r²SCAN+rVV10 on rescaled r²SCAN geometries gives B bound to the W vacancy in tungsten carbide (WC) (space group P$\bar{6}$m2) (remark: not checked against measurements) a common logarithm of the vacancy content per matrix atom that puts half of the B in B–vacancy complexes at 100 °C of -27.0, a common logarithm of the vacancy content per matrix atom that puts half of the B in B–vacancy complexes at 400 °C of -15.6 and a common logarithm of the vacancy content per matrix atom that puts half of the B in B–vacancy complexes at 800 °C of -10.3. DFT-r2SCAN predicts that B bound to the Au vacancy in purple gold (AuAl$_2$) (space group Fm$\bar{3}$m) (remark: not checked against measurements; the lowest interstitial has a host atom off its site, which may take a high barrier to reach) has a common logarithm of the vacancy content per matrix atom that puts half of the B in B–vacancy complexes at 100 °C of -51.9, a common logarithm of the vacancy content per matrix atom that puts half of the B in B–vacancy complexes at 400 °C of -28.6 and a common logarithm of the vacancy content per matrix atom that puts half of the B in B–vacancy complexes at 800 °C of -17.8. RPBE on rescaled r²SCAN geometries predicts that vacancy-trapped boron in tantalum metal (Ta) (space group P4$_2$/mnm) (energetically preferred site on the Ta sublattice) (remark: not checked against measurements) has a common logarithm of the vacancy content per matrix atom that puts half of the B in B–vacancy complexes at 100 °C of -23.4, a common logarithm of the vacancy content per matrix atom that puts half of the B in B–vacancy complexes at 400 °C of -13.6 and a common logarithm of the vacancy content per matrix atom that puts half of the B in B–vacancy complexes at 800 °C of -9.2. RPBE on rescaled r²SCAN geometries predicts that B trapped at a vacancy of Al in Ta2AlC (space group P63/mmc) (remark: not checked against measurements; the lowest interstitial has a host atom off its site, which may take a high barrier to reach; in the undisturbed crystal it would dissolve less, bind to vacancies more strongly and perhaps move faster) has a common logarithm of the vacancy content per matrix atom that puts half of the B in B–vacancy complexes at 100 °C of -17.8, a common logarithm of the vacancy content per matrix atom that puts half of the B in B–vacancy complexes at 400 °C of -10.5 and a common logarithm of the vacancy content per matrix atom that puts half of the B in B–vacancy complexes at 800 °C of -7.2. DFT-r2SCAN predicts that B trapped at a vacancy of V in VC (space group Fm-3m) (remark: not checked against measurements; run without spin, though r2SCAN would give the crystal moments; the lone vacancy reconstructs, with host C displaced off the lattice sites) has a common logarithm of the vacancy content per matrix atom that puts half of the B in B–vacancy complexes at 100 °C of -35.7, a common logarithm of the vacancy content per matrix atom that puts half of the B in B–vacancy complexes at 400 °C of -20.0 and a common logarithm of the vacancy content per matrix atom that puts half of the B in B–vacancy complexes at 800 °C of -12.7.